DFT results

1. Ba2SbVO6 (space group P4/mmm, no. 123), moments aligned ferromagnetically: LDA+U (remark: doubtful: the average over energy may be far from the value at the Fermi level itself, and can even change the other way) N(E) within ~0.4 eV of EF 0.175 states/eV per atom
2. L10 PdMn, +1.8% [100]/[001] shear strain: LAK (remark: doubtful: the run may have ended in a false, metastable or unconverged electronic or spin state) N(E) within ~0.4 eV of EF 0.323 states/eV per atom
3. MoWSi4 (space group Cmme, no. 67): LAK N(E) within ~0.4 eV of EF 0.080 states/eV per atom
4. VNbTaN3 (space group P3m1, no. 156), P = 2 GPa: DFT-PBE N(E) within ~0.4 eV of EF 0.301 states/eV per atom
5. Al7Cu3Ir2Ru2 (space group P4mm, no. 99), under biaxial strain of -2.4% in the (100) plane: DFT-PBE N(E) within ~0.4 eV of EF 0.312 states/eV per atom, mean in-plane stress σ∥ (positive = tensile) -6.359 GPa
6. SnInTa2S4 (space group P-6m2, no. 187), under uniaxial strain of -1.5% in the [0001] direction: DFT-PBEsol N(E) within ~0.4 eV of EF 0.326 states/eV per atom, strain-induced change in total energy 2.521 meV per atom, uniaxial stress (+ tensile, − compressive) -2.506 GPa
7. antiperovskite GaMn3C, without spin polarization: AM05 N(E) within ~0.4 eV of EF 1.527 states/eV per atom
8. Mo2WTaN2 (space group P2_1/m, no. 11): DFT-PBE N(E) within ~0.4 eV of EF 0.329 states/eV per atom
9. W2Mo5CrN8 (space group Pm), -3% uniaxial strain along [010], other dimensions held: MS2 N(E) within ~0.4 eV of EF 0.372 states/eV per atom
10. W3NbS7Se (space group Pm, no. 6): PBE+D3(BJ) N(E) within ~0.4 eV of EF 0.232 states/eV per atom
11. Mo2TaN3 (space group P-6m2, no. 187), under uniaxial strain of +2% in the [0001] direction: r2SCAN+D3(BJ)-ATM N(E) within ~0.4 eV of EF 0.400 states/eV per atom, uniaxial stress (+ tensile, − compressive) 13.40 GPa
12. GaInSeTe (space group Cm, no. 8), under biaxial strain of -1% in the (100) plane: DFT-PBEsol N(E) within ~0.4 eV of EF 0.405 states/eV per atom, strain-induced change in total energy 1.831 meV per atom, mean in-plane stress σ∥ (positive = tensile) -1.107 GPa